Cr2VO6 (P21); r²SCAN+U+rVV10; E_form -2.25 eV atom⁻¹
WNiBe (Pnma); r2SCAN; net spin moment 0.00 Bohr magnetons per atom
Ta2FeCo3Al2 (P-4m2); r2SCAN (remark: the magnetic order is undecided); net spin moment 0.38 Bohr magnetons per atom
Li₂Mn₄Se₅ (I4̄); a study of an altermagnet's splitting in HSE06 (with r²SCAN+rVV10's k-mesh correction) (remark: from a coarse k-mesh); HSE06-calculated average altermagnetic (AM) splitting of opposite-spin bands 0.046 eV